With r2SCAN, we obtain for the Ti2Co2Pd(100) surface [P4/mbm, tetragonal] (6.7 Å slab) a surface formation energy of 2.3 J/m².